{"formula": "monoclinic ZrO2", "sg": "P21/c", "case": "Nb on Zr's site next to Sc on Zr's site, in its lowest form at each charge", "xc": "DFT-r2SCAN", "remark": "the pair may not be bound; the supercell may bias an open shell's anisotropy; not checked against measurements", "rate of change of the formation energy with equibiaxial tensile strain in (001), charge -2, Fermi level at the top of the valence band [meV/%]": -63, "first derivative of the defect formation energy with respect to tensile strain, [100] uniaxial stress, q = -2, Fermi level pinned at the top of the valence band [meV/%]": -91}